Relaxed structures from a DFT study of Hg on Zn's site at the intrinsic stacking fault on (111) in ZnS (F-43m)

They can include metastable forms and reference structures, such as a clean host or a free molecule. Learned potentials proposed many of the starting structures, and made any amorphous part.

A guest at one site (HgS96Zn95), relaxed in r2SCAN:
192
Lattice="11.4345 -6.6017 0 0 13.2034 0 0 0 24.9151" pbc="T T T"
S 5.717 -3.301 2.319
S 9.531 -3.302 2.323
S 0 0 2.323
S 3.812 0 2.323
S 7.623 0.001 2.319
S 1.906 3.301 2.323
S 5.716 3.3 2.323
S 9.53 3.301 2.319
S 0 6.601 2.319
S 3.812 6.601 2.319
S 7.624 6.602 2.319
S 1.906 9.904 2.323
Zn 7.622 -4.4 3.094
Zn 1.906 -1.098 3.1
Zn 5.718 -1.101 3.096
Zn 9.527 -1.1 3.094
Zn 0.002 2.199 3.1
Zn 3.81 2.199 3.1
Zn 7.624 2.201 3.094
Zn 1.906 5.502 3.096
Zn 5.719 5.502 3.094
Zn 9.528 5.501 3.096
Zn 0 8.801 3.094
Zn 3.811 8.801 3.094
S 7.619 -4.398 5.425
S 1.906 -1.098 5.433
S 5.717 -1.1 5.429
S 9.524 -1.099 5.425
S 0.002 2.199 5.433
S 3.81 2.199 5.433
S 7.627 2.204 5.425
S 1.906 5.501 5.429
S 5.722 5.503 5.425
S 9.53 5.502 5.429
S 0.001 8.797 5.425
S 3.811 8.797 5.425
Zn 9.523 -5.498 6.197
Zn 7.621 -2.2 6.208
Zn 11.429 -2.198 6.197
Zn 1.906 1.1 6.221
Zn 5.723 1.104 6.197
Zn 9.529 1.1 6.204
Zn 3.818 4.404 6.197
Zn 7.625 4.402 6.208
Zn 1.906 7.7 6.208
Zn 5.717 7.702 6.204
Zn 0 10.996 6.197
Zn 3.811 10.996 6.197
S 9.515 -5.495 8.527
S 7.622 -2.2 8.542
S 11.422 -2.192 8.527
S 5.731 1.107 8.527
S 9.529 1.1 8.536
S 3.824 4.409 8.527
S 7.624 4.402 8.542
S 1.906 7.701 8.542
S 5.717 7.702 8.536
S -0.001 10.988 8.527
S 3.812 10.988 8.527
S 1.906 1.1 8.56
Zn 9.528 -3.3 9.325
Zn 3.833 -0.013 9.285
Zn 7.627 0 9.323
Zn 11.432 0.003 9.323
Zn 1.906 3.326 9.285
Zn 5.719 3.301 9.325
Zn 9.527 3.297 9.323
Zn 3.814 6.605 9.323
Zn 7.619 6.602 9.323
Zn 11.413 6.589 9.285
Zn 1.906 9.901 9.325
Zn 5.719 9.899 9.323
S 3.957 -0.084 11.605
S 1.906 3.469 11.605
S 11.289 6.518 11.605
S 9.537 -3.305 11.666
S 7.651 -0.011 11.661
S 11.43 0.03 11.661
S 5.71 3.296 11.666
S 9.505 3.282 11.661
S 3.816 6.631 11.661
S 7.595 6.591 11.661
S 1.906 9.911 11.666
S 5.741 9.884 11.661
Zn 7.631 -2.205 12.45
Zn 7.615 4.397 12.45
Zn 1.906 7.711 12.45
Zn 11.415 -2.161 12.453
Hg 1.906 1.1 12.478
Zn 5.762 1.098 12.453
Zn 9.529 1.1 12.459
Zn 3.832 4.441 12.453
Zn 11.41 4.364 12.453
Zn 5.717 7.702 12.459
Zn 9.484 7.699 12.453
Zn 3.836 10.966 12.453
S 3.814 -2.201 14.791
S 7.625 -2.202 14.789
S 5.719 1.098 14.791
S 9.529 1.1 14.795
S 0.001 4.404 14.791
S 3.811 4.404 14.791
S 7.621 4.4 14.789
S 11.432 4.4 14.791
S 1.906 7.704 14.789
S 5.717 7.702 14.795
S 9.527 7.7 14.791
S 1.906 1.1 14.988
Zn 5.72 -3.301 15.573
Zn 9.53 -3.302 15.571
Zn 3.842 -0.018 15.614
Zn 7.625 -0.003 15.573
Zn 1.906 3.336 15.614
Zn 5.716 3.3 15.571
Zn 9.526 3.3 15.573
Zn 0.001 6.605 15.573
Zn 3.81 6.605 15.573
Zn 7.621 6.599 15.573
Zn 11.404 6.584 15.614
Zn 1.906 9.904 15.571
S 5.721 -3.302 17.906
S 9.531 -3.302 17.904
S 3.826 -0.008 17.942
S 7.626 -0.003 17.906
S 1.906 3.318 17.942
S 5.715 3.3 17.904
S 9.525 3.3 17.906
S 0.001 6.606 17.906
S 3.81 6.606 17.906
S 7.62 6.599 17.906
S 11.42 6.593 17.942
S 1.906 9.905 17.904
Zn 11.433 -4.4 18.693
Zn 5.732 -1.109 18.702
Zn 9.533 -1.101 18.682
Zn 3.813 2.201 18.693
Zn 7.62 2.197 18.682
Zn 11.433 2.204 18.682
Zn 1.906 5.518 18.702
Zn 5.713 5.501 18.682
Zn 9.515 5.493 18.702
Zn 3.813 8.806 18.682
Zn 7.626 8.799 18.682
Zn 1.906 12.101 18.693
S 7.625 -4.403 21.016
S 1.906 -1.102 21.026
S 5.724 -1.104 21.03
S 9.531 -1.101 21.016
S -0.001 2.201 21.026
S 3.813 2.201 21.026
S 7.621 2.199 21.016
S 1.906 5.509 21.03
S 5.715 5.501 21.016
S 9.522 5.498 21.03
S -0.001 8.804 21.016
S 3.812 8.804 21.016
Zn 3.813 -2.201 21.798
Zn 7.63 -2.205 21.798
Zn 1.906 1.1 21.798
Zn 5.718 1.099 21.798
Zn 9.529 1.1 21.791
Zn 0.001 4.402 21.798
Zn 3.811 4.402 21.798
Zn 7.616 4.397 21.798
Zn 11.433 4.401 21.798
Zn 1.906 7.71 21.798
Zn 5.717 7.702 21.791
Zn 9.528 7.701 21.798
S 9.529 -5.502 24.13
S 3.812 -2.201 24.13
S 7.626 -2.202 24.13
S 1.906 1.1 24.131
S 5.717 1.1 24.13
S 9.529 1.1 24.124
S 0 4.401 24.13
S 3.811 4.401 24.13
S 7.62 4.399 24.13
S 1.906 7.706 24.13
S 5.717 7.702 24.124
S 0 11.003 24.13
Zn 5.718 -3.301 24.902
Zn 9.531 -3.302 24.907
Zn 0 0 24.905
Zn 3.812 0 24.905
Zn 7.624 -0.001 24.902
Zn 1.906 3.301 24.905
Zn 5.715 3.299 24.907
Zn 9.528 3.3 24.902
Zn 0 6.603 24.902
Zn 3.812 6.603 24.902
Zn 7.622 6.601 24.902
Zn 1.906 9.905 24.907

A guest at one site (HgS96Zn95), relaxed in r2SCAN:
192
Lattice="11.4345 -6.6017 0 0 13.2034 0 0 0 24.9151" pbc="T T T"
S 5.708 -3.295 2.312
S 9.528 -3.302 2.316
S 0 0 2.319
S 3.811 0.001 2.316
S 7.623 0 2.324
S 1.907 3.299 2.316
S 5.728 3.306 2.312
S 9.531 3.301 2.316
S 0 6.59 2.312
S 3.812 6.602 2.324
S 7.624 6.603 2.316
S 1.905 9.902 2.316
Zn 7.613 -4.395 3.077
Zn 1.907 -1.101 3.094
Zn 5.715 -1.098 3.098
Zn 9.528 -1.104 3.098
Zn 0 2.201 3.094
Zn 3.822 2.206 3.077
Zn 7.627 2.202 3.098
Zn 1.907 5.497 3.098
Zn 5.721 5.504 3.098
Zn 9.528 5.501 3.094
Zn 0 8.79 3.077
Zn 3.808 8.803 3.098
S 7.6 -4.388 5.405
S 1.904 -1.099 5.428
S 5.71 -1.095 5.432
S 9.528 -1.11 5.432
S 0 2.198 5.428
S 3.836 2.214 5.405
S 7.632 2.204 5.432
S 1.907 5.492 5.432
S 5.725 5.507 5.432
S 9.531 5.502 5.428
S 0 8.775 5.405
S 3.804 8.806 5.432
Zn 9.505 -5.488 6.166
Zn 3.808 -2.198 6.214
Zn 7.615 -2.197 6.207
Zn 1.93 1.114 6.166
Zn 5.725 1.106 6.207
Zn 9.53 1.091 6.207
Zn 0 4.396 6.214
Zn 3.82 4.405 6.207
Zn 7.628 4.403 6.214
Zn 1.905 7.693 6.207
Zn 5.71 7.707 6.207
Zn 0 10.975 6.166
S 9.38 -5.416 8.482
S 7.598 -2.183 8.541
S 5.746 1.113 8.541
S 9.526 1.069 8.541
S 2.055 1.186 8.482
S 3.837 4.419 8.541
S 1.909 7.671 8.541
S 5.69 7.715 8.541
S 0 10.831 8.482
S 3.804 -2.196 8.55
S 0 4.392 8.55
S 7.631 4.405 8.55
Zn 5.709 -3.296 9.333
Zn 9.504 -3.262 9.333
Hg 0 0 9.327
Zn 3.858 0.003 9.333
Zn 7.623 0 9.335
Zn 1.932 3.339 9.333
Zn 5.726 3.306 9.333
Zn 9.508 3.259 9.333
Zn 0 6.592 9.333
Zn 3.812 6.602 9.335
Zn 7.577 6.604 9.333
Zn 1.927 9.861 9.333
S 5.716 -3.3 11.671
S 9.527 -3.3 11.671
S 3.814 0.001 11.671
S 7.623 0 11.672
S 1.908 3.301 11.671
S 5.719 3.302 11.671
S 9.53 3.299 11.671
S 0 6.6 11.671
S 3.812 6.602 11.672
S 7.622 6.603 11.671
S 1.906 9.9 11.671
S 0 0 11.848
Zn 9.503 -5.486 12.493
Zn 3.811 -2.2 12.457
Zn 7.622 -2.2 12.457
Zn 1.933 1.115 12.493
Zn 5.719 1.101 12.457
Zn 9.529 1.098 12.457
Zn 0 4.4 12.457
Zn 3.813 4.402 12.457
Zn 7.625 4.402 12.457
Zn 1.907 7.7 12.457
Zn 5.716 7.702 12.457
Zn 0 10.972 12.493
S 9.517 -5.495 14.825
S 3.811 -2.2 14.795
S 7.622 -2.2 14.794
S 1.918 1.107 14.825
S 5.719 1.101 14.794
S 9.529 1.098 14.794
S 0 4.4 14.795
S 3.813 4.402 14.794
S 7.624 4.402 14.795
S 1.906 7.7 14.794
S 5.716 7.702 14.794
S 0 10.989 14.825
Zn 5.717 -3.301 15.572
Zn 9.527 -3.292 15.584
Zn 0 0 15.572
Zn 3.821 -0.002 15.584
Zn 7.623 0 15.572
Zn 1.909 3.31 15.584
Zn 5.718 3.301 15.572
Zn 9.523 3.294 15.584
Zn 0 6.601 15.572
Zn 3.812 6.602 15.572
Zn 7.614 6.599 15.584
Zn 1.913 9.896 15.584
S 5.719 -3.302 17.905
S 9.529 -3.297 17.914
S 0 0 17.908
S 3.815 -0.002 17.914
S 7.623 0 17.905
S 1.906 3.305 17.914
S 5.716 3.3 17.905
S 9.526 3.299 17.914
S 0 6.603 17.905
S 3.812 6.602 17.905
S 7.62 6.6 17.914
S 1.909 9.9 17.914
Zn 7.623 -4.401 18.685
Zn 1.906 -1.1 18.684
Zn 5.721 -1.103 18.686
Zn 9.529 -1.096 18.686
Zn 0 2.2 18.684
Zn 3.812 2.2 18.685
Zn 7.62 2.199 18.686
Zn 1.906 5.505 18.686
Zn 5.714 5.499 18.686
Zn 9.53 5.502 18.684
Zn 0 8.802 18.685
Zn 3.816 8.8 18.686
S 7.623 -4.401 21.018
S 1.906 -1.1 21.016
S 5.719 -1.101 21.017
S 9.529 -1.099 21.017
S 0 2.2 21.016
S 3.812 2.201 21.018
S 7.622 2.199 21.017
S 1.906 5.503 21.017
S 5.716 5.501 21.017
S 9.53 5.502 21.016
S 0 8.802 21.018
S 3.813 8.801 21.017
Zn 9.529 -5.502 21.792
Zn 3.812 -2.201 21.789
Zn 7.624 -2.201 21.794
Zn 1.906 1.1 21.792
Zn 5.717 1.099 21.794
Zn 9.529 1.101 21.794
Zn 0 4.401 21.789
Zn 3.811 4.401 21.794
Zn 7.624 4.401 21.789
Zn 1.907 7.703 21.794
Zn 5.718 7.701 21.794
Zn 0 11.003 21.792
S 9.529 -5.502 24.124
S 3.81 -2.2 24.121
S 7.623 -2.2 24.126
S 1.906 1.1 24.124
S 5.718 1.1 24.126
S 9.529 1.1 24.126
S 0 4.399 24.121
S 3.812 4.402 24.126
S 7.625 4.402 24.121
S 1.907 7.701 24.126
S 5.717 7.702 24.126
S 0 11.003 24.124
Zn 5.714 -3.299 24.896
Zn 9.53 -3.301 24.899
Zn 0 0 24.901
Zn 3.812 0 24.899
Zn 7.623 0 24.905
Zn 1.906 3.301 24.899
Zn 5.721 3.303 24.896
Zn 9.529 3.301 24.899
Zn 0 6.598 24.896
Zn 3.812 6.602 24.905
Zn 7.624 6.601 24.899
Zn 1.906 9.903 24.899

A guest at one site (HgS96Zn95), relaxed in r2SCAN:
192
Lattice="11.4345 -6.6017 0 0 13.2034 0 0 0 24.9151" pbc="T T T"
S 5.721 -3.303 2.327
S 9.53 -3.301 2.327
S 0 0 2.328
S 3.812 -0.001 2.327
S 7.623 0 2.32
S 1.906 3.301 2.327
S 5.714 3.299 2.327
S 9.529 3.301 2.327
S 0 6.606 2.327
S 3.812 6.602 2.32
S 7.623 6.601 2.328
S 1.907 9.903 2.327
Zn 7.626 -4.403 3.105
Zn 1.906 -1.1 3.103
Zn 5.719 -1.101 3.098
Zn 9.529 -1.099 3.098
Zn 0 2.2 3.103
Zn 3.809 2.199 3.105
Zn 7.622 2.199 3.098
Zn 1.907 5.503 3.098
Zn 5.716 5.501 3.098
Zn 9.529 5.501 3.103
Zn 0 8.805 3.105
Zn 3.813 8.801 3.098
S 7.625 -4.402 5.437
S 1.906 -1.1 5.436
S 5.718 -1.1 5.43
S 9.528 -1.1 5.43
S 0 2.2 5.436
S 3.81 2.199 5.437
S 7.624 2.199 5.43
S 1.907 5.501 5.43
S 5.717 5.502 5.43
S 9.53 5.501 5.436
S 0 8.804 5.437
S 3.812 8.801 5.43
Zn 9.531 -5.503 6.215
Zn 3.814 -2.202 6.204
Zn 7.623 -2.2 6.207
Zn 1.905 1.099 6.215
Zn 5.719 1.101 6.207
Zn 9.529 1.099 6.207
Zn 0 4.403 6.204
Zn 3.813 4.401 6.207
Zn 7.622 4.4 6.204
Zn 1.906 7.701 6.207
Zn 5.717 7.702 6.207
Zn 0 11.005 6.215
S 9.53 -5.502 8.548
S 3.815 -2.203 8.535
S 7.621 -2.199 8.538
S 1.905 1.099 8.548
S 5.72 1.102 8.538
S 9.529 1.097 8.538
S 0 4.404 8.535
S 3.815 4.402 8.538
S 7.62 4.399 8.535
S 1.906 7.699 8.538
S 5.715 7.704 8.538
S 0 11.004 8.548
Zn 5.718 -3.301 9.324
Zn 9.529 -3.295 9.313
Zn 0.001 0 9.339
Zn 3.818 -0.003 9.313
Zn 7.623 0 9.321
Zn 1.907 3.307 9.313
Zn 5.717 3.3 9.324
Zn 9.524 3.297 9.313
Zn 0 6.602 9.324
Zn 3.812 6.602 9.321
Zn 7.618 6.599 9.313
Zn 1.911 9.899 9.313
S 9.529 -3.286 11.647
S 3.826 -0.008 11.647
S 1.907 3.316 11.647
S 9.516 3.292 11.647
S 7.61 6.594 11.647
S 1.92 9.894 11.647
S 5.72 -3.302 11.662
S 0.001 0 11.682
S 7.623 0 11.657
S 5.715 3.299 11.662
S 0 6.604 11.662
S 3.812 6.602 11.657
Zn 9.507 -5.489 12.407
Zn 3.814 -2.202 12.446
Zn 7.622 -2.197 12.445
Zn 1.928 1.113 12.407
Zn 5.722 1.099 12.445
Zn 9.527 1.097 12.445
Zn 0 4.404 12.446
Zn 3.813 4.405 12.445
Zn 7.621 4.4 12.446
Zn 1.909 7.699 12.445
Zn 5.714 7.701 12.445
Zn 0 10.977 12.407
S 9.383 -5.417 14.727
S 2.052 1.184 14.727
S 0 10.834 14.727
S 3.807 -2.198 14.785
S 7.602 -2.182 14.783
S 5.745 1.11 14.783
S 9.524 1.072 14.783
S 0 4.395 14.785
S 3.834 4.42 14.783
S 7.628 4.404 14.785
S 1.911 7.674 14.783
S 5.691 7.711 14.783
Zn 5.712 -3.298 15.566
Zn 9.508 -3.262 15.57
Hg 0.001 0 15.594
Zn 3.856 -0.002 15.57
Zn 7.623 0 15.576
Zn 1.927 3.34 15.57
Zn 5.724 3.304 15.566
Zn 9.506 3.263 15.57
Zn 0 6.595 15.566
Zn 3.812 6.602 15.576
Zn 7.579 6.6 15.57
Zn 1.93 9.865 15.57
S 5.719 -3.302 17.902
S 9.531 -3.298 17.904
S 3.814 -0.003 17.904
S 7.623 0 17.909
S 1.905 3.304 17.904
S 5.717 3.3 17.902
S 9.526 3.3 17.904
S 0 6.603 17.902
S 3.812 6.601 17.909
S 7.621 6.599 17.904
S 1.91 9.902 17.904
S 0.001 0 18.104
Zn 7.625 -4.402 18.68
Zn 1.937 -1.118 18.727
Zn 5.72 -1.103 18.685
Zn 9.53 -1.098 18.685
Zn 0 2.236 18.727
Zn 3.811 2.2 18.68
Zn 7.62 2.2 18.685
Zn 1.905 5.504 18.685
Zn 5.716 5.499 18.685
Zn 9.498 5.483 18.727
Zn 0 8.804 18.68
Zn 3.815 8.802 18.685
S 7.626 -4.403 21.015
S 5.72 -1.104 21.019
S 9.531 -1.096 21.019
S 3.81 2.199 21.015
S 7.619 2.2 21.019
S 1.905 5.505 21.019
S 5.715 5.498 21.019
S 0 8.805 21.015
S 3.816 8.801 21.019
S 1.921 -1.109 21.055
S 0 2.217 21.055
S 9.514 5.493 21.055
Zn 9.527 -5.501 21.805
Zn 3.826 -2.209 21.815
Zn 7.628 -2.202 21.794
Zn 1.908 1.101 21.805
Zn 5.714 1.097 21.794
Zn 9.528 1.104 21.794
Zn 0 4.417 21.815
Zn 3.808 4.4 21.794
Zn 7.609 4.393 21.815
Zn 1.907 7.706 21.794
Zn 5.721 7.699 21.794
Zn 0 11.001 21.805
S 9.528 -5.501 24.138
S 3.818 -2.205 24.143
S 7.626 -2.202 24.128
S 1.907 1.101 24.138
S 5.716 1.099 24.128
S 9.529 1.103 24.128
S 0 4.409 24.143
S 3.81 4.4 24.128
S 7.617 4.397 24.143
S 1.907 7.704 24.128
S 5.72 7.7 24.128
S 0 11.001 24.138
Zn 5.725 -3.305 24.911
Zn 9.53 -3.3 24.91
Zn 0 0 24.91
Zn 3.813 -0.001 24.91
Zn 7.623 0 24.902
Zn 1.906 3.302 24.91
Zn 5.711 3.297 24.911
Zn 9.528 3.3 24.91
Zn 0 6.61 24.911
Zn 3.812 6.602 24.902
Zn 7.623 6.601 24.91
Zn 1.907 9.902 24.91

A guest at one site (HgS96Zn95), relaxed in r2SCAN:
192
Lattice="11.4345 -6.6017 0 0 13.2034 0 0 0 24.9151" pbc="T T T"
S 5.709 -3.297 2.319
S 9.505 -3.287 2.292
S 0.002 0.002 2.316
S 3.81 0.002 2.316
S 7.616 0.006 2.319
S 11.433 -0.008 2.319
S 1.906 3.299 2.316
S 5.741 3.315 2.292
S 9.537 3.305 2.319
S 3.813 6.593 2.319
S 7.63 6.608 2.319
S 1.906 9.875 2.292
Zn 7.616 -4.395 3.095
Zn 11.411 -4.387 3.053
Zn 5.713 -1.098 3.1
Zn 9.521 -1.096 3.095
Zn 3.836 2.215 3.053
Zn 7.63 2.206 3.095
Zn 1.906 5.497 3.1
Zn 5.726 5.505 3.095
Zn 9.533 5.504 3.1
Zn 0.001 8.794 3.095
Zn 3.811 8.794 3.095
Zn 1.906 12.076 3.053
S 11.285 -4.314 5.37
S 5.711 -1.096 5.436
S 9.505 -1.082 5.43
S 7.65 2.213 5.43
S 11.431 2.171 5.43
S 3.961 2.287 5.37
S 1.906 5.495 5.436
S 5.742 5.52 5.43
S 9.535 5.505 5.436
S 3.815 8.773 5.43
S 7.596 8.815 5.43
S 1.906 11.931 5.37
Zn 7.616 -2.196 6.216
Zn 11.412 -2.16 6.216
Hg 1.906 1.101 6.208
Zn 5.764 1.101 6.216
Zn 9.529 1.101 6.219
Zn 3.835 4.442 6.216
Zn 7.631 4.406 6.216
Zn 11.411 4.362 6.216
Zn 1.906 7.694 6.216
Zn 5.717 7.702 6.219
Zn 9.483 7.702 6.216
Zn 3.835 10.963 6.216
S 3.813 -2.201 8.55
S 7.623 -2.2 8.551
S 5.719 1.1 8.55
S 9.529 1.101 8.552
S 0 4.404 8.55
S 3.812 4.404 8.55
S 7.623 4.402 8.551
S 11.433 4.401 8.55
S 1.906 7.702 8.551
S 5.717 7.702 8.552
S 9.527 7.701 8.55
S 1.906 1.101 8.728
Zn 5.718 -3.302 9.336
Zn 9.529 -3.301 9.334
Zn 7.625 0 9.336
Zn 5.717 3.301 9.334
Zn 9.528 3.3 9.336
Zn 0 6.604 9.336
Zn 3.812 6.604 9.336
Zn 7.622 6.602 9.336
Zn 1.906 9.904 9.334
Zn 3.838 -0.015 9.371
Zn 1.906 3.332 9.371
Zn 11.408 6.587 9.371
S 5.719 -3.301 11.673
S 9.53 -3.301 11.673
S 3.824 -0.007 11.704
S 7.625 0 11.673
S 1.906 3.315 11.704
S 5.717 3.301 11.673
S 9.528 3.3 11.673
S 0 6.604 11.673
S 3.812 6.604 11.673
S 7.622 6.602 11.673
S 11.422 6.595 11.704
S 1.906 9.904 11.673
Zn 7.624 -2.201 12.456
Zn 11.428 -2.194 12.468
Zn 1.906 1.101 12.455
Zn 5.726 1.104 12.468
Zn 9.529 1.101 12.456
Zn 3.819 4.408 12.468
Zn 7.622 4.401 12.456
Zn 11.433 4.393 12.468
Zn 1.906 7.703 12.456
Zn 5.717 7.702 12.456
Zn 9.52 7.705 12.468
Zn 3.814 10.994 12.468
S 9.526 -5.499 14.802
S 7.622 -2.2 14.793
S 11.431 -2.199 14.802
S 1.906 1.101 14.795
S 5.72 1.103 14.802
S 9.529 1.101 14.792
S 3.815 4.403 14.802
S 7.624 4.402 14.793
S 1.906 7.701 14.793
S 5.717 7.702 14.792
S 0.001 10.999 14.802
S 3.811 10.999 14.802
Zn 5.719 -3.302 15.573
Zn 9.526 -3.299 15.577
Zn 0 0.001 15.57
Zn 3.811 0.001 15.57
Zn 7.625 0 15.573
Zn 1.906 3.301 15.57
Zn 5.721 3.303 15.577
Zn 9.527 3.3 15.573
Zn -0.001 6.604 15.573
Zn 3.812 6.604 15.573
Zn 7.621 6.602 15.573
Zn 1.906 9.899 15.577
S 5.718 -3.301 17.905
S 9.528 -3.3 17.908
S 0.001 0.001 17.903
S 3.811 0.001 17.903
S 7.624 0 17.905
S 1.906 3.301 17.903
S 5.718 3.302 17.908
S 9.528 3.3 17.905
S 0 6.603 17.905
S 3.812 6.603 17.905
S 7.622 6.602 17.905
S 1.906 9.902 17.908
Zn 7.623 -4.402 18.682
Zn 1.906 -1.099 18.679
Zn 5.717 -1.1 18.676
Zn 9.529 -1.099 18.682
Zn 0.001 2.201 18.679
Zn 3.811 2.201 18.679
Zn 7.624 2.2 18.682
Zn 1.906 5.501 18.677
Zn 5.717 5.503 18.682
Zn 9.529 5.502 18.677
Zn -0.001 8.803 18.682
Zn 3.813 8.803 18.682
S 7.622 -4.401 21.015
S 1.906 -1.099 21.012
S 5.715 -1.099 21.008
S 9.528 -1.099 21.015
S 0.001 2.201 21.012
S 3.811 2.201 21.012
S 7.624 2.201 21.015
S 1.906 5.499 21.008
S 5.718 5.503 21.015
S 9.531 5.503 21.008
S 0 8.802 21.015
S 3.812 8.802 21.015
Zn 9.529 -5.501 21.787
Zn 3.812 -2.2 21.787
Zn 7.62 -2.198 21.784
Zn 1.906 1.101 21.789
Zn 5.717 1.1 21.787
Zn 9.529 1.101 21.793
Zn 0.001 4.401 21.787
Zn 3.811 4.401 21.787
Zn 7.627 4.404 21.784
Zn 1.906 7.698 21.784
Zn 5.717 7.702 21.793
Zn 0 11.004 21.787
S 9.53 -5.5 24.119
S 3.81 -2.2 24.119
S 7.613 -2.194 24.115
S 1.906 1.101 24.122
S 5.717 1.102 24.119
S 9.529 1.101 24.127
S -0.001 4.4 24.119
S 3.812 4.4 24.119
S 7.633 4.407 24.115
S 1.906 7.691 24.115
S 5.717 7.702 24.127
S 0.002 11.003 24.119
Zn 5.714 -3.299 24.901
Zn 9.518 -3.294 24.88
Zn 0 0 24.896
Zn 3.812 0 24.896
Zn 7.62 0.003 24.901
Zn 1.906 3.302 24.896
Zn 5.728 3.307 24.88
Zn 9.533 3.302 24.901
Zn -0.001 6.598 24.901
Zn 3.813 6.598 24.901
Zn 7.626 6.605 24.901
Zn 1.906 9.891 24.88

A guest at one site (HgS96Zn95), relaxed in r2SCAN:
192
Lattice="11.4345 -6.6017 0 0 13.2034 0 0 0 24.9151" pbc="T T T"
Zn 3.84 -0.016 0.033
Zn 1.906 3.333 0.033
Zn 11.407 6.586 0.033
S 5.722 -3.302 2.328
S 9.531 -3.302 2.325
S 7.626 -0.003 2.329
S 5.716 3.3 2.325
S 9.525 3.3 2.329
S 0.002 6.606 2.329
S 3.811 6.606 2.329
S 7.621 6.599 2.329
S 1.906 9.905 2.325
S 3.826 -0.008 2.362
S 1.906 3.317 2.362
S 11.421 6.594 2.362
Zn 7.626 -4.404 3.104
Zn 1.906 -1.102 3.114
Zn 5.731 -1.108 3.122
Zn 9.533 -1.101 3.104
Zn -0.001 2.201 3.114
Zn 3.813 2.201 3.114
Zn 7.62 2.198 3.104
Zn 1.906 5.517 3.122
Zn 5.714 5.5 3.104
Zn 9.516 5.494 3.122
Zn 0 8.806 3.104
Zn 3.813 8.806 3.104
S 7.625 -4.402 5.437
S 1.906 -1.102 5.447
S 9.531 -1.101 5.437
S -0.001 2.201 5.446
S 3.813 2.201 5.446
S 7.622 2.199 5.437
S 5.716 5.501 5.437
S 0 8.804 5.437
S 3.812 8.804 5.437
S 5.724 -1.104 5.451
S 1.906 5.508 5.451
S 9.523 5.498 5.451
Zn 9.528 -5.502 6.219
Zn 3.813 -2.201 6.219
Zn 7.63 -2.204 6.22
Zn 1.906 1.1 6.218
Zn 5.719 1.1 6.219
Zn 9.529 1.1 6.212
Zn 0.001 4.402 6.219
Zn 3.812 4.402 6.219
Zn 7.617 4.398 6.22
Zn 1.906 7.709 6.22
Zn 5.718 7.702 6.212
Zn -0.001 11.002 6.219
S 9.529 1.1 8.545
S 5.718 7.702 8.545
S 9.529 -5.501 8.551
S 3.812 -2.201 8.551
S 7.626 -2.202 8.551
S 1.906 1.1 8.551
S 5.718 1.1 8.551
S 0 4.402 8.551
S 3.812 4.402 8.551
S 7.621 4.4 8.551
S 1.906 7.705 8.551
S 0 11.003 8.551
Zn 5.718 -3.302 9.328
Zn 9.53 -3.301 9.332
Zn 0 0 9.33
Zn 3.812 0 9.33
Zn 7.625 0 9.328
Zn 1.906 3.301 9.33
Zn 5.717 3.3 9.332
Zn 9.529 3.3 9.328
Zn 0 6.603 9.328
Zn 3.813 6.603 9.328
Zn 7.622 6.602 9.328
Zn 1.906 9.904 9.332
S 9.528 -3.3 11.668
S 0.001 0 11.666
S 3.812 0 11.666
S 7.624 0.002 11.664
S 11.433 0 11.664
S 1.906 3.301 11.666
S 5.719 3.301 11.668
S 9.53 3.299 11.664
S 3.814 6.602 11.664
S 7.623 6.603 11.664
S 1.906 9.902 11.668
S 5.717 9.901 11.664
Zn 9.529 -5.502 12.447
Zn 3.813 -2.201 12.446
Zn 7.62 -2.199 12.443
Zn 1.906 1.1 12.449
Zn 5.718 1.1 12.447
Zn 0.001 4.402 12.447
Zn 3.812 4.402 12.447
Zn 7.627 4.403 12.443
Zn 1.906 7.698 12.443
Zn 0 11.003 12.447
Zn 9.529 1.1 12.451
Zn 5.718 7.702 12.451
S 9.53 -5.5 14.782
S 3.81 -2.201 14.782
S 7.614 -2.195 14.778
S 1.906 1.1 14.785
S 5.717 1.102 14.782
S 9.529 1.1 14.788
S -0.001 4.4 14.782
S 3.813 4.4 14.782
S 7.633 4.407 14.778
S 1.906 7.691 14.778
S 5.718 7.702 14.788
S 0.002 11.003 14.782
Zn 9.519 -3.295 15.545
Zn 5.728 3.307 15.545
Zn 1.906 9.891 15.545
Zn 5.714 -3.3 15.564
Zn 0 0 15.56
Zn 3.813 0 15.56
Zn 7.621 0.003 15.564
Zn 1.906 3.302 15.56
Zn 9.533 3.302 15.564
Zn -0.001 6.598 15.564
Zn 3.813 6.598 15.564
Zn 7.626 6.604 15.564
S 9.506 -3.287 17.871
S 0.003 0.001 17.894
S 3.81 0.001 17.894
S 7.617 0.005 17.897
S 1.906 3.299 17.894
S 5.741 3.314 17.872
S 9.537 3.304 17.897
S -0.001 6.593 17.897
S 3.813 6.593 17.897
S 7.63 6.607 17.897
S 1.906 9.875 17.871
S 5.71 9.906 17.897
Zn 11.412 -4.388 18.633
Zn 3.835 2.214 18.633
Zn 1.906 12.076 18.633
Zn 7.616 -4.396 18.673
Zn 5.714 -1.098 18.678
Zn 9.521 -1.097 18.673
Zn 7.63 2.205 18.673
Zn 1.906 5.497 18.678
Zn 5.725 5.505 18.673
Zn 9.533 5.504 18.678
Zn 0.001 8.794 18.673
Zn 3.811 8.794 18.673
S 11.287 -4.316 20.95
S 3.96 2.286 20.95
S 1.906 11.932 20.95
S 5.712 -1.097 21.014
S 9.506 -1.083 21.008
S 7.65 2.212 21.008
S 11.431 2.171 21.008
S 1.906 5.495 21.014
S 5.741 5.519 21.008
S 9.535 5.505 21.014
S 3.816 8.773 21.008
S 7.596 8.814 21.008
Zn 7.617 -2.197 21.793
Zn 11.413 -2.161 21.794
Hg 1.906 1.1 21.797
Zn 5.763 1.1 21.794
Zn 9.529 1.1 21.798
Zn 3.834 4.441 21.794
Zn 7.63 4.405 21.793
Zn 11.411 4.362 21.794
Zn 1.906 7.694 21.793
Zn 5.718 7.702 21.798
Zn 9.483 7.701 21.794
Zn 3.836 10.964 21.794
S 3.815 -2.201 24.129
S 7.624 -2.201 24.128
S 5.719 1.098 24.129
S 9.529 1.1 24.132
S 0.002 4.404 24.129
S 3.811 4.404 24.129
S 7.623 4.401 24.128
S 11.432 4.401 24.129
S 1.906 7.703 24.128
S 5.718 7.702 24.132
S 9.528 7.7 24.129
S 1.906 1.1 24.316
Zn 5.72 -3.302 24.91
Zn 9.53 -3.301 24.906
Zn 7.625 -0.001 24.91
Zn 5.717 3.3 24.906
Zn 9.527 3.3 24.91
Zn 0.001 6.604 24.91
Zn 3.812 6.604 24.91
Zn 7.622 6.6 24.91
Zn 1.906 9.904 24.906
